[HSE06] interstitial Cu at the Σ5 (001) twist grain boundary in diamond-cubic Si, charge 0, one solute atom per 1.48 nm² (remark: not checked against measurements): segregation energy at the most stable site, relative to an interstitial site in bulk Si (negative = favorable segregation) = -0.61 eV